Simulation summary

Task: estimate the r²SCAN + Boltzmann transport with a constant mean free path result for Pb2Rh (I4/mcm) (r2SCAN structure) (remark: this method missed its lab check; the mean Hall coefficient's sign depends on the scattering that is assumed; the bands' parts of the mean Hall coefficient nearly cancel, so unequal scattering could change even its sign).
Answer: normal Hall coefficient at 295 K (low field along a, negative for n-type conduction) 1.02 ×10⁻¹⁰ m³/C, weak-field ordinary Hall constant at 295 K for a c-axis field (positive if hole-like) -2.62 ×10⁻¹⁰ m³/C and direction-averaged ordinary low-field Hall coefficient RH at 295 K (negative for electrons) -0.196 ×10⁻¹⁰ m³/C

Task: estimate the PBEsol + Boltzmann transport with a constant mean free path result for C36 NbZn2 (r2SCAN structure) (remark: the same calculation in r2SCAN missed its lab check; the mean Hall coefficient's sign depends on the scattering that is assumed).
Answer: normal Hall coefficient at 295 K (low field along a, negative for n-type conduction) 10.3 ×10⁻¹⁰ m³/C, weak-field ordinary Hall constant at 295 K for a c-axis field (positive if hole-like) 5.87 ×10⁻¹⁰ m³/C and direction-averaged ordinary low-field Hall coefficient RH at 295 K (negative for electrons) 8.86 ×10⁻¹⁰ m³/C

Q: What does r²SCAN + Boltzmann transport with a constant mean free path give for Cu4KSb2 (R-3m) (r2SCAN structure) (remark: this method missed its lab check; the mean Hall coefficient's sign depends on the scattering that is assumed; so anisotropic that a polycrystal's value can lie far from the mean; numerically unsure, as it hardly conducts in one direction)?
A: The normal Hall coefficient at 295 K (low field along a, negative for n-type conduction) is 19.5 ×10⁻¹⁰ m³/C, the weak-field ordinary Hall constant at 295 K for a c-axis field (positive if hole-like) is 5.73 ×10⁻¹⁰ m³/C and the direction-averaged ordinary low-field Hall coefficient RH at 295 K (negative for electrons) is 14.9 ×10⁻¹⁰ m³/C.

Task: estimate the r²SCAN + SOC + Boltzmann transport with a constant relaxation time result for Mg2Rh5GeB2 (P4/mbm) (r2SCAN structure) (remark: the same calculation in r2SCAN missed its lab check on Hall coefficients for a constant mean free path).
Answer: normal Hall coefficient at 295 K (low field along a, negative for n-type conduction) 11.1 ×10⁻¹⁰ m³/C, weak-field ordinary Hall constant at 295 K for a c-axis field (positive if hole-like) 7.92 ×10⁻¹⁰ m³/C and direction-averaged ordinary low-field Hall coefficient RH at 295 K (negative for electrons) 10.1 ×10⁻¹⁰ m³/C

Q: What does HSE06 + Boltzmann transport with a constant mean free path give for CaSi2 (I41/amd) (r2SCAN structure) (remark: the same calculation in r2SCAN missed its lab check)?
A: The normal Hall coefficient at 295 K (low field along a, negative for n-type conduction) is 1.35 ×10⁻¹⁰ m³/C, the weak-field ordinary Hall constant at 295 K for a c-axis field (positive if hole-like) is 1.23 ×10⁻¹⁰ m³/C and the direction-averaged ordinary low-field Hall coefficient RH at 295 K (negative for electrons) is 1.31 ×10⁻¹⁰ m³/C.

Task: estimate the LAK + Boltzmann transport with a constant relaxation time result for La3Ni3Zn (Cmcm) (r2SCAN structure, axes a < b < c) (remark: the same calculation in r2SCAN missed its lab check on Hall coefficients for a constant mean free path; a component's sign depends on the scattering that is assumed).
Answer: normal Hall coefficient at 295 K (low field along a, negative for n-type conduction) -5.30 ×10⁻¹⁰ m³/C, 295 K ordinary Hall coeff. (low field, B along b, − for electrons, + for holes) -1.39 ×10⁻¹⁰ m³/C, weak-field ordinary Hall constant at 295 K for a c-axis field (positive if hole-like) -2.88 ×10⁻¹⁰ m³/C and direction-averaged ordinary low-field Hall coefficient RH at 295 K (negative for electrons) -3.19 ×10⁻¹⁰ m³/C

Task: estimate the HSE06 + Boltzmann transport with a constant relaxation time result for SrHg2 (Imma) (r2SCAN structure, axes a < b < c) (remark: the same calculation in r2SCAN missed its lab check on Hall coefficients for a constant mean free path; a component's sign depends on the scattering that is assumed).
Answer: normal Hall coefficient at 295 K (low field along a, negative for n-type conduction) 2.86 ×10⁻¹⁰ m³/C, 295 K ordinary Hall coeff. (low field, B along b, − for electrons, + for holes) 16.8 ×10⁻¹⁰ m³/C, weak-field ordinary Hall constant at 295 K for a c-axis field (positive if hole-like) 1.95 ×10⁻¹⁰ m³/C and direction-averaged ordinary low-field Hall coefficient RH at 295 K (negative for electrons) 7.19 ×10⁻¹⁰ m³/C

Q: What does HSE06 + Boltzmann transport with a constant relaxation time give for Ge2IrY (Immm) (r2SCAN structure, axes a < b < c) (remark: the same calculation in r2SCAN missed its lab check on Hall coefficients for a constant mean free path; so anisotropic that a polycrystal's value can lie far from the mean)?
A: The normal Hall coefficient at 295 K (low field along a, negative for n-type conduction) is -18.9 ×10⁻¹⁰ m³/C, the 295 K ordinary Hall coeff. (low field, B along b, − for electrons, + for holes) is 4.59 ×10⁻¹⁰ m³/C, the weak-field ordinary Hall constant at 295 K for a c-axis field (positive if hole-like) is 3.87 ×10⁻¹⁰ m³/C and the direction-averaged ordinary low-field Hall coefficient RH at 295 K (negative for electrons) is -3.49 ×10⁻¹⁰ m³/C.

Q: What does HSE06 + Boltzmann transport with a constant relaxation time give for ThSi2-type BaGe2 (r2SCAN structure) (remark: the same calculation in r2SCAN missed its lab check on Hall coefficients for a constant mean free path)?
A: The normal Hall coefficient at 295 K (low field along a, negative for n-type conduction) is 9.49 ×10⁻¹⁰ m³/C, the weak-field ordinary Hall constant at 295 K for a c-axis field (positive if hole-like) is 4.39 ×10⁻¹⁰ m³/C and the direction-averaged ordinary low-field Hall coefficient RH at 295 K (negative for electrons) is 7.79 ×10⁻¹⁰ m³/C.

Task: estimate the r²SCAN + Boltzmann transport with a constant relaxation time result for α-PdBi2 (C2/m) (r2SCAN structure, axes b < c < a) (remark: this method missed its lab check on Hall coefficients for a constant mean free path).
Answer: direction-averaged ordinary low-field Hall coefficient RH at 295 K (negative for electrons) 2.63 ×10⁻¹⁰ m³/C

Task: estimate the LAK + Boltzmann transport with a constant relaxation time result for Li5Sn2 (R-3m) (r2SCAN structure) (remark: the same calculation in r2SCAN missed its lab check on Hall coefficients for a constant mean free path).
Answer: normal Hall coefficient at 295 K (low field along a, negative for n-type conduction) 3.98 ×10⁻¹⁰ m³/C, weak-field ordinary Hall constant at 295 K for a c-axis field (positive if hole-like) 3.19 ×10⁻¹⁰ m³/C and direction-averaged ordinary low-field Hall coefficient RH at 295 K (negative for electrons) 3.72 ×10⁻¹⁰ m³/C

Task: estimate the HSE06 + Boltzmann transport with a constant relaxation time result for Ga2H2Sr (P-3m1) (r2SCAN structure) (remark: the same calculation in r2SCAN missed its lab check on Hall coefficients for a constant mean free path; its Fermi surface is small, so slight doping could change this greatly; the mean Hall coefficient's sign depends on the scattering that is assumed).
Answer: normal Hall coefficient at 295 K (low field along a, negative for n-type conduction) -63.1 ×10⁻¹⁰ m³/C, weak-field ordinary Hall constant at 295 K for a c-axis field (positive if hole-like) 713 ×10⁻¹⁰ m³/C and direction-averaged ordinary low-field Hall coefficient RH at 295 K (negative for electrons) 196 ×10⁻¹⁰ m³/C

Task: estimate the r²SCAN + SOC + Boltzmann transport with a constant relaxation time result for FeSi-type RhSn (r2SCAN structure) (remark: the same calculation in r2SCAN missed its lab check on Hall coefficients for a constant mean free path; the mean Hall coefficient's sign depends on the scattering that is assumed).
Answer: ordinary Hall coefficient R0 in the weak-field limit at 295 K (negative for electron-like carriers) 11.5 ×10⁻¹⁰ m³/C

Q: What does r²SCAN + SOC + Boltzmann transport with a constant mean free path give for AlCaPd (Pbcm) (r2SCAN structure, axes c < a < b) (remark: the same calculation in r2SCAN missed its lab check; so anisotropic that a polycrystal's value can lie far from the mean)?
A: The normal Hall coefficient at 295 K (low field along a, negative for n-type conduction) is 0.366 ×10⁻¹⁰ m³/C, the 295 K ordinary Hall coeff. (low field, B along b, − for electrons, + for holes) is -7.82 ×10⁻¹⁰ m³/C, the weak-field ordinary Hall constant at 295 K for a c-axis field (positive if hole-like) is -9.18 ×10⁻¹⁰ m³/C and the direction-averaged ordinary low-field Hall coefficient RH at 295 K (negative for electrons) is -5.54 ×10⁻¹⁰ m³/C.

Task: estimate the LAK + Boltzmann transport with a constant mean free path result for Ni5P3Sr (Cmcm) (r2SCAN structure, axes a < c < b) (remark: the same calculation in r2SCAN missed its lab check; a component's sign depends on the scattering that is assumed).
Answer: normal Hall coefficient at 295 K (low field along a, negative for n-type conduction) 1.47 ×10⁻¹⁰ m³/C, 295 K ordinary Hall coeff. (low field, B along b, − for electrons, + for holes) -0.866 ×10⁻¹⁰ m³/C, weak-field ordinary Hall constant at 295 K for a c-axis field (positive if hole-like) 3.50 ×10⁻¹⁰ m³/C and direction-averaged ordinary low-field Hall coefficient RH at 295 K (negative for electrons) 1.37 ×10⁻¹⁰ m³/C

Task: estimate the r²SCAN + SOC + Boltzmann transport with a constant relaxation time result for As4Nb5Pd4 (I4/m) (r2SCAN structure) (remark: the same calculation in r2SCAN missed its lab check on Hall coefficients for a constant mean free path).
Answer: normal Hall coefficient at 295 K (low field along a, negative for n-type conduction) 1.33 ×10⁻¹⁰ m³/C, weak-field ordinary Hall constant at 295 K for a c-axis field (positive if hole-like) 13.6 ×10⁻¹⁰ m³/C and direction-averaged ordinary low-field Hall coefficient RH at 295 K (negative for electrons) 5.41 ×10⁻¹⁰ m³/C